DFT-PBE gives a Zn dopant on an Ag site (site 4 of 5) in Li₃Ag₅ (P3m1, trigonal) (5% Zn substitution) a density of states within about 0.4 eV of the Fermi energy of 0.307 states/eV per atom. DFT-PBE gives an Al dopant on a Si site (next to 4 Si and 4 Ti) in Ti₃WSi₈ (Pm, monoclinic) (on 1 of 32 sublattice sites) a density of states within about 0.4 eV of the Fermi energy of 0.404 states/eV per atom. DFT-PBE predicts that Mn₃CuC (R-3m, rhombohedral) has a density of states within about 0.4 eV of the Fermi energy of 0.885 states/eV per atom, a spin polarization near EF of -7.44 % and a largest single-site spin moment (m_max) of 2.146 Bohr magnetons. optB88-vdW predicts that a neutral B interstitial defect in CsSi (Cmcm, orthorhombic) (simulation box of 36 atoms) (remark: doubtful) has a density of states within about 0.4 eV of the Fermi energy of 0.441 states/eV per atom. DFT-PBEsol predicts that WMoN₂ (P6₃/mmc, hexagonal) (biaxially strained by +0.75% in the ordered crystal's own (0001) plane) has a density of states within about 0.4 eV of the Fermi energy of 0.424 states/eV per atom. DFT-PBE gives Ni₂MnAl (P4/mmm, tetragonal) a density of states within about 0.4 eV of the Fermi energy of 0.553 states/eV per atom, a spin polarization near EF of -35.63 % and a largest single-site spin moment (m_max) of 3.217 Bohr magnetons. TPSS predicts that a Li dopant on a Mg site in eta-MgZn₂ (P6₃/mmc, hexagonal) (25% Li substitution) has a density of states within about 0.4 eV of the Fermi energy of 0.271 states/eV per atom. DFT-PBE gives a Ti dopant on a Re site in ReFe₃ (P6₃/mmc, hexagonal) (25% Ti substitution) a density of states within about 0.4 eV of the Fermi energy of 1.216 states/eV per atom, a spin polarization near EF of -18.22 %, a net spin magnetisation per cell of 4.613 Bohr magnetons and a largest single-site spin moment (m_max) of 0.611 Bohr magnetons.